Simulation summary

r2SCAN meta-GGA run on Ti4Pt2B9 [P3m1] finished: volume = 9.5 Å³/atom